{"compound": "gas-phase dissociative ionization e⁻ + Cu(acac)(SMe2) → Cu(SMe2)⁺ + acac + 2 e⁻", "system": "acac: acetylacetonato", "method": "ωB97M-V//ωB97X-D3(BJ)", "remark": "not checked against measurements", "thermochemical threshold energy at 0 K [eV]": 9.70}
{"compound": "free-electron attachment to vapor-phase GeCl2(PH3) releasing one chlorine atom and leaving GeCl(PH3)⁻ as a loosely bound adduct of its fragments", "method": "r²SCAN-D4//ωB97X-D3(BJ)", "remark": "not checked against measurements; a ground state's spin is unsure", "thermochemical threshold energy at 0 K [eV]": 2.97}
{"compound": "electron-attachment-induced fragmentation of vapor-phase NHF into NF⁻ and neutral H", "method": "CCSD(T)//ωB97X-D3(BJ)", "remark": "not checked against measurements", "thermochemical threshold energy at 0 K [eV]": 2.95}
{"compound": "the gas-phase dissociative ionization e⁻ + Ru(NH3) → Ru⁺ + NH3 + 2 e⁻", "method": "r²SCAN-D4//ωB97X-D3(BJ)", "remark": "not checked against measurements; a ground state's spin is unsure; an atom's spin-orbit lowering may be too small", "thermochemical threshold energy at 0 K [eV]": 7.96}
{"compound": "dissociative attachment of an electron to an isolated BH3(thf) molecule to give atomic hydrogen and a BH2(thf)⁻ anion made up of loosely bound fragments", "system": "thf: tetrahydrofuran", "method": "PBE0-D3(BJ)//ωB97X-D3(BJ)", "remark": "not checked against measurements; a ground state's spin is unsure", "thermochemical threshold energy at 0 K [eV]": 4.53}
{"compound": "gas-phase dissociative electron attachment e⁻ + WOCl4(NCMe) → WCl4(NCMe)⁻ + O", "system": "NCMe: acetonitrile", "method": "ωB97M-V//ωB97X-D3(BJ)", "remark": "not checked against measurements", "thermochemical threshold energy at 0 K [eV]": 3.61}
{"compound": "gas-phase dissociative electron attachment e⁻ + Mo(NtBu)2Cl → Mo(NtBu)Cl + NtBu⁻", "method": "r²SCAN-D4//ωB97X-D3(BJ)", "remark": "not checked against measurements", "thermochemical threshold energy at 0 K [eV]": 4.13}
{"compound": "gas-phase electron-impact dissociative ionization GaH(NH2)2 + e⁻ → NH2⁺ + GaH(NH2) + 2e⁻", "method": "ωB97M-V//ωB97X-D3(BJ)", "remark": "not checked against measurements", "thermochemical threshold energy at 0 K [eV]": 14.98}
{"compound": "the gas-phase dissociative electron attachment e⁻ + Sb(OH)2 → Sb(OH)⁻ + OH", "method": "B2GP-PLYP-D3(BJ)//ωB97X-D3(BJ)", "remark": "not checked against measurements", "thermochemical threshold energy at 0 K [eV]": 2.37}
{"compound": "gas-phase dissociative ionization e⁻ + Ta(NEtMe) → Ta + NEtMe⁺ (rearranged) + 2 e⁻", "method": "CCSD(T)//ωB97X-D3(BJ)", "remark": "not checked against measurements; an atom's spin-orbit lowering may be too small", "thermochemical threshold energy at 0 K [eV]": 8.76}
{"compound": "the gas-phase dissociative electron attachment e⁻ + WCl2(OH) → WCl2 + OH⁻", "method": "ωB97M-V//ωB97X-D3(BJ)", "remark": "not checked against measurements; a ground state's spin is unsure", "thermochemical threshold energy at 0 K [eV]": 3.15}
{"compound": "the gas-phase dissociative ionization e⁻ + TaCl(OH) → TaCl + OH⁺ + 2 e⁻", "method": "CCSD(T)//ωB97X-D3(BJ)", "remark": "not checked against measurements; includes a large, rough spin-orbit shift; a ground state's spin is unsure", "thermochemical threshold energy at 0 K [eV]": 18.48}